compound  symmetry  case  functional  result
RbHgCO3F  P-6m2  on the lattice of RbCdCO3F  r²SCAN  mean distance to the nearest neighbour 1.791 Å; mean distance from the Hg site to its 8 nearest neighbours 2.487 Å
FeCoGa  P3m1  on the lattice of FeCoAl  GGA-PBEsol  mean distance to the nearest neighbour 2.409 Å; mean distance from the Ga site to its first shell of neighbours 2.540 Å
rhodium lead arsenide (Rh2PbAs)  Pmc21  on the lattice of Rh2GeAs  r²SCAN  mean distance to the nearest neighbour 2.388 Å; mean distance from the Pb site to its 6 nearest neighbours 2.568 Å
W6Mo3Cr3C7N5  P1  +1% biaxial strain in the (001) plane, other dimensions held  r²SCAN  mean distance to the nearest neighbour 2.126 Å; shortest distance from W to its first shell of neighbours 2.144 Å; longest distance from W to its first shell of neighbours 2.264 Å
ordered ZnInAsSe0.5S0.5  Pm  +1.12% shear strain between [100] and [010]  r²SCAN  mean distance to the nearest neighbour 2.479 Å; shortest distance from Zn to its first shell of neighbours 2.419 Å; longest distance from Zn to its first shell of neighbours 2.583 Å
titanium zinc nitride (Ti2ZnN)  P63/mmc  +2% biaxial strain in the (0001) plane, other dimensions held  r²SCAN  mean distance to the nearest neighbour 2.279 Å; shortest distance from N to its first shell of neighbours 2.093 Å; longest distance from N to its first shell of neighbours 2.093 Å
intermetallic Sr2InBi5  I4/mmm  on the lattice of Ca2InBi5  GGA-PBEsol  mean distance to the nearest neighbour 3.449 Å; mean distance from the Sr site to its 12 nearest neighbours 3.454 Å
SrPbW2O8  I-4  on the lattice of BaSrW2O8  HSE  mean distance to the nearest neighbour 1.937 Å; mean distance from the Pb site to its 8 nearest neighbours 2.704 Å
Ti5Ni6Al  Immm  on the lattice of Ti5Ru6Al  r²SCAN  mean distance to the nearest neighbour 2.544 Å; mean distance from the Ni site to its first shell of neighbours 2.772 Å
CaTlO6I  P312  on the lattice of BaTlO6I  HSE  mean distance to the nearest neighbour 2.022 Å; mean distance from the Ca site to its 6 nearest neighbours 2.664 Å
manganese silicon nitride  R-3m  on the lattice of MnCN2  r²SCAN  mean distance to the nearest neighbour 1.730 Å; mean distance from the Si site to its 2 nearest neighbours 1.619 Å
CH3N3O2S  P-1  +3% uniaxial strain along [001], other dimensions held  HSE06+D3  mean distance to the nearest neighbour 1.210 Å; shortest distance from C to its first shell of neighbours 1.088 Å; longest distance from C to its first shell of neighbours 1.090 Å